First-principles data

When alpha-ThSi2 is calculated with DFT-r2SCAN, the real relative permittivity (n² − k²) at 633 nm is -14 and the imaginary relative permittivity (2nk) at 633 nm is 17.